the gas-phase dissociation Ru(C4H6)(CO) → Ru(C4H6) + CO, ligand: butadiene / r²SCAN-D4//ωB97X-D3(BJ) (remark: not checked against measurements) / energy required to break the bond at T = 0 K 2.66 eV
aqueous half-reaction [MoCl(OH)3(H2O)2] + e⁻ ⇌ [MoCl(OH)3(H2O)2]⁻ / r²SCAN-D4/SMD//B3LYP-D4 with 12 explicit outer waters (remark: the method's mean absolute error on like measurements is 0.30 V) / standard redox potential (vs. SHE) -0.63 V
gas-phase dissociative electron attachment e⁻ + InMe2(OMe) → InMe(OMe)⁻ + CH3 / ωB97M-V//ωB97X-D3(BJ) (remark: not checked against measurements) / thermodynamic threshold energy at 0 K 0.94 eV
SiO2(101) (α-cristobalite, single SiOH: 4.9 nm⁻²), C atom (in C12H16HfN; bonded to 3 H and C; one of 2 alike) of the adsorbed product of the step O-Hf(MeCp)2(OMe)* + NH3 → O-Hf(MeCp)2(NH2)* + MeOH (earlier: Hf(MeCp)2Me(OMe) binds at O-H and loses Me as CH4), surface concentration Γ = 0.61 nm⁻² / HSE06 ΔSCF on r²SCAN+rVV10 geometries (remark: not checked against measurements; the product may have lower forms) / core-level C 1s binding-energy shift (relative to C bonded to 3 H and C in gaseous Hf(MeCp)2Me(OMe)) 0.37 eV
pristine rhodium (111) substrate, Ge atom (in GeH; bonded to H, and to 3 Rh of the surface) of reacted GeH4 (split into GeH (on Rh) and 3 × H (on Rh)), surface concentration Γ = 1.01 nm⁻² / r²SCAN on r²SCAN+rVV10 geometries (remark: other products may be lower) / atoms-in-molecules (AIM) charge on Ge in the ground state 0.70 e / Ge Bader charge (core-hole state, incl. hole charge) 0.40 e / ΔN_Bader of the adsorbate (core-hole state minus ground state, overestimates charge transfer) 1.22
dissociative ionization of gas-phase TaF4(NCO) by electron impact to give TaF3(NCO)⁺ + F + 2e⁻ / r²SCAN-D4//ωB97X-D3(BJ) (remark: not checked against measurements) / thermodynamic threshold energy at 0 K 13.12 eV
subsurface H interstitial at the Al-terminated RuAl(100) surface, adsorbate density 9.8 H nm⁻² (7/cell), lowest-energy subsurface position of the weakest-bound atom for depths down to 2.15 Å, remaining adsorbates on the surface / r²SCAN+rVV10 on rescaled rev-vdW-DF2 geometries (remark: the same calculation in rev-vdW-DF2 missed its lab check on pure metals) / energy relative to the adsorbed state H* 0.87 eV
clean (110) surface of tungsten, reaction Ru(tmm)(CO)3 → C7H5O3Ru* + H* (by C-H scission; Ru(tmm)(CO)3 = tricarbonyl(trimethylenemethane)ruthenium) at a full inhibitor layer of trimethoxy(propyl)silane (bound by Si(nPr)(OMe)3 → SiC5H13O2* + CH2O* + ½ H2; 2.0 per nm²), less one molecule per cell,, 1.48 nm² of surface per supercell / r²SCAN+rVV10 (remark: the reference layer relaxed to a lower form) / partial charge of the reacting C atom at the transition state from Bader analysis -0.62 e / partial charge of the reacting H atom at the transition state from Bader analysis -0.15 e
monoclinic HfO2 (space group P21/c), Ag on Hf's site, charge -3, atom: Hf with 7 O at 1.93 to 2.33 Å, 3.9 Å from the defect / PBEsol ΔSCF on r²SCAN geometries (remark: such values missed their lab check, which had only other elements; the frozen core may make Hf's shifts 10 to 20% too large) / Hf 4f core-level shift (CLS) referenced to the ideal bulk crystal -0.89 eV
monoclinic ZrO2 (space group P21/c), Ta(Zr)-V(Zr) complex, ground-state configuration along the migration path / DFT (r2SCAN) (remark: a rival form or path lies close; not checked against measurements) / V_rel (q = -3, EF = VBM) 3.8 Å³ / charge-state -3 relaxation volume, Fermi level pinned to the conduction band edge 3.4 Å³
(Be, F) co-doped anatase TiO2 (1 Be_Ti + 2 F_O in 16 f.u.), energetically preferred among sampled configurations, mechanically free, P1 structure / DD-PBE0 on r²SCAN+rVV10 geometries (remark: not checked against measurements) / computed band gap Eg 3.60 eV
N,N'-dimethylacetamidine adsorbed on hydroxylated α-Al2O3(0001), with 15.3 bridging OH per nm², molecular adsorption, coverage 0.73 nm⁻² / rev-vdW-DF2//r²SCAN+rVV10 (remark: not checked against measurements) / adsorption energy (negative if bound) -0.86 eV
H2 on Al/Sc-terminated Al3Sc(111) / detailed balance with unit sticking on RPBE//rev-vdW-DF2 (remark: the same calculation in rev-vdW-DF2 missed its lab check on binding energies) / common logarithm of the desorption rate coefficient k_des in s⁻¹ at 200 °C 13.8 / common logarithm of the desorption rate coefficient k_des in s⁻¹ at 300 °C 13.8 / common logarithm of the desorption rate coefficient k_des in s⁻¹ at 400 °C 13.8
vacancy-compensated Be-doped wurtzite GaN (Be on 6.25% of cation sites, vacancies on 2.08% of N sites), cell and ions relaxed to zero stress, one Ga45Be3N47 SQS cell, single ferroelectric domain / DFT (LDA) (remark: the same calculation in r2SCAN+rVV10 missed its lab check) / piezoelectric coefficient d33 2.9 pm/V / piezoelectric coefficient d31 -1.5 pm/V / piezoelectric coefficient d15 -3.4 pm/V / clamped-film piezoelectric coefficient d33,f along c 2.12 pm/V
Mo3Si (space group Pm-3n), randomly placed Si atoms on Mo sites, 12.0 per 100 lattice sites, or 16% of the Mo sites / DFT (PBEsol) / density 8.29 g cm⁻³ / ΔV/V0 vs. the defect-free crystal with equal site count (uncertainty ≥ 0.5 percentage points) -0.4 %
cubic BP, Al(B) defect, neutral defects at 1e20 cm⁻³ / PBEsol (partly with r²SCAN force constants) + T-matrix and Boltzmann transport (remark: the same calculation in r2SCAN missed its lab check) / lattice thermal conductivity reduction at 300 K 55 % / additional thermal resistivity at 300 K 2.5 m K/kW